DFT results

| formula | functional | remark | result |
|---|---|---|---|
| GaAs0.0625P0.3125Sb0.625/AlP on In0.018Ga0.982As(110) | HSE06 + spin-orbit coupling | - | valence band offset ΔE_v (positive if lower in AlP) 1.57 eV; computed band gap of AlP 2.04 eV |
| Ge/Al0.75Ga0.25As0.375P0.625 heterojunction on a (110) GaAs substrate | HSE06 + spin-orbit coupling | - | valence band offset ΔE_v (positive if lower in Al0.75Ga0.25As0.375P0.625) 1.28 eV; computed band gap of Ge 0.711 eV; computed band gap of Al0.75Ga0.25As0.375P0.625 1.98 eV |
| PbGeO3/NaSbO3 on La0.5Y0.5GaO3(001) | a dielectric-dependent hybrid + spin-orbit coupling | - | valence band offset ΔE_v (positive if lower in NaSbO3) 1.82 eV; computed band gap of PbGeO3 0.786 eV; computed band gap of NaSbO3 3.75 eV |
| La0.5Y0.5Sc0.75Lu0.25O3/LaScO3 on LaScO3(001) | a dielectric-dependent hybrid + spin-orbit coupling | - | valence band offset ΔE_v (positive if lower in LaScO3) 0.225 eV; computed band gap of La0.5Y0.5Sc0.75Lu0.25O3 6.14 eV; computed band gap of LaScO3 6.17 eV |
| In0.25Ga0.75N/Al0.9375Ga0.0625N on GaN(0001) | HSE06 + spin-orbit coupling | this method failed a lab check: barrier for holes | valence band offset ΔE_v (positive if lower in Al0.9375Ga0.0625N) 0.745 eV |
| In0.375Al0.625P0.9375Sb0.0625/ZnSTe (56.25% Te) heterojunction on a (110) GaAs substrate | HSE06 + spin-orbit coupling | - | valence band offset ΔE_v (positive if lower in ZnS0.4375Te0.5625) -0.161 eV; computed band gap of In0.375Al0.625P0.9375Sb0.0625 1.91 eV; computed band gap of ZnS0.4375Te0.5625 2.04 eV |
| InGaN (12.5% In)/GaN heterojunction on a (0001) In0.375Al0.625N substrate | HSE06 + spin-orbit coupling | this method failed a lab check: barrier for holes | valence band offset ΔE_v (positive if lower in GaN) -0.0138 eV |
| AlGaN (81.25% Al)/AlGaN (93.75% Al) heterojunction on a (0001) AlN substrate | HSE06 + spin-orbit coupling | this method failed a lab check: barrier for holes | valence band offset ΔE_v (positive if lower in Al0.9375Ga0.0625N) 0.0490 eV |
| In0.9375Ga0.0625As/Al0.3125Ga0.6875As0.375Sb0.625 on In0.875Al0.125As(001) | HSE06 + spin-orbit coupling | - | valence band offset ΔE_v (positive if lower in Al0.3125Ga0.6875As0.375Sb0.625) -0.297 eV; computed band gap of In0.9375Ga0.0625As 0.322 eV |
| β-Al0.25In0.25Ga1.5O3/β-Al1.5In0.25Ga0.25O3 heterojunction on a (010) β-Al0.5Ga1.5O3 substrate | a dielectric-dependent hybrid + spin-orbit coupling | this method failed a lab check: barrier for holes | valence band offset ΔE_v (positive if lower in β-Al1.5In0.25Ga0.25O3) 0.237 eV |
| In0.4375Ga0.5625As/In0.625Al0.375P on In0.25Al0.75As(001) | HSE06 + spin-orbit coupling | - | valence band offset ΔE_v (positive if lower in In0.625Al0.375P) 0.672 eV; computed band gap of In0.4375Ga0.5625As 0.743 eV |
| Cd0.25Mg0.75S0.8125Se0.1875/InAlP (18.75% In) heterojunction on a (110) GaAs0.8125P0.1875 substrate | HSE06 + spin-orbit coupling | - | valence band offset ΔE_v (positive if lower in In0.1875Al0.8125P) -1.18 eV; computed band gap of Cd0.25Mg0.75S0.8125Se0.1875 3.44 eV; computed band gap of In0.1875Al0.8125P 2.19 eV |
| Ge/In0.3125Ga0.6875As0.6875Sb0.3125 heterojunction on a (110) In0.3125Al0.25Ga0.4375As substrate | HSE06 + spin-orbit coupling | - | valence band offset ΔE_v (positive if lower in In0.3125Ga0.6875As0.6875Sb0.3125) 0.202 eV; computed band gap of Ge 0.201 eV |
| NaSbO3/PbZr0.25Ge0.75O3 heterojunction on a (001) LSAT substrate | a dielectric-dependent hybrid + spin-orbit coupling | - | valence band offset ΔE_v (positive if lower in PbZr0.25Ge0.75O3) -1.67 eV; computed band gap of NaSbO3 3.63 eV; computed band gap of PbZr0.25Ge0.75O3 3.28 eV |
| CdSe/In0.1875Ga0.8125As0.25Sb0.75 heterojunction on a (110) CdSe substrate | HSE06 + spin-orbit coupling | - | valence band offset ΔE_v (positive if lower in In0.1875Ga0.8125As0.25Sb0.75) -1.37 eV; computed band gap of CdSe 1.39 eV; computed band gap of In0.1875Ga0.8125As0.25Sb0.75 0.293 eV |
| PbTiO3/NaSbO3 heterojunction on a (001) LaGaO3 substrate | a dielectric-dependent hybrid + spin-orbit coupling | - | valence band offset ΔE_v (positive if lower in NaSbO3) 1.98 eV; computed band gap of PbTiO3 2.38 eV; computed band gap of NaSbO3 3.39 eV |
| β-Al0.75In0.25GaO3/β-(Al0.75In0.25)2O3 heterojunction on a (−201) β-Al0.75In0.25GaO3 substrate | a dielectric-dependent hybrid + spin-orbit coupling | this method failed a lab check: barrier for holes | valence band offset ΔE_v (positive if lower in β-(Al0.75In0.25)2O3) 0.102 eV |
| AlGaN (68.75% Al)/InGaN (12.5% In) heterojunction on a (0001) GaN substrate | HSE06 + spin-orbit coupling | this method failed a lab check: barrier for holes | valence band offset ΔE_v (positive if lower in In0.125Ga0.875N) -0.531 eV |
| NaSbO3/AgSbO3 heterojunction on a (001) LSAT substrate | a dielectric-dependent hybrid + spin-orbit coupling | - | valence band offset ΔE_v (positive if lower in AgSbO3) -1.50 eV; computed band gap of NaSbO3 3.63 eV; computed band gap of AgSbO3 1.09 eV |
| PbTiO3/CaSnO3 on La0.5Bi0.5ScO3(001) | a dielectric-dependent hybrid + spin-orbit coupling | - | valence band offset ΔE_v (positive if lower in CaSnO3) 1.86 eV; computed band gap of PbTiO3 2.30 eV; computed band gap of CaSnO3 4.59 eV |
| Ba0.5Pb0.5Hf0.25Sn0.75O3/SrHf0.25Sn0.75O3 heterojunction on a (001) Ba0.5Pb0.5Hf0.25Sn0.75O3 substrate | a dielectric-dependent hybrid + spin-orbit coupling | - | valence band offset ΔE_v (positive if lower in SrHf0.25Sn0.75O3) 0.547 eV; computed band gap of Ba0.5Pb0.5Hf0.25Sn0.75O3 4.25 eV; computed band gap of SrHf0.25Sn0.75O3 5.07 eV |
| β-Ga2O3/β-(Al0.75Ga0.25)2O3 heterojunction on a (−201) β-AlGaO3 substrate | a dielectric-dependent hybrid + spin-orbit coupling | this method failed a lab check: barrier for holes | valence band offset ΔE_v (positive if lower in β-(Al0.75Ga0.25)2O3) 0.415 eV |
| NaSbO3/AgNb0.75Sb0.25O3 on NdGaO3(001) | a dielectric-dependent hybrid + spin-orbit coupling | - | valence band offset ΔE_v (positive if lower in AgNb0.75Sb0.25O3) -1.53 eV; computed band gap of NaSbO3 3.60 eV; computed band gap of AgNb0.75Sb0.25O3 2.56 eV |
| AlGaN (68.75% Al)/GaN heterojunction on a (0001) In0.0625Al0.9375N substrate | HSE06 + spin-orbit coupling | this method failed a lab check: barrier for holes | valence band offset ΔE_v (positive if lower in GaN) -0.600 eV |